DFT results

According to r²SCAN, ScBN2 in C2/m (remark: doubtful: it includes the strain energy of another functional's geometry) has an enthalpy of formation of -1.26 eV atom⁻¹.
According to PET-OMat-S (machine-learned potential), CoCuPt in F-43m, No. 216 has a volume of 15.0 Å³ per atom.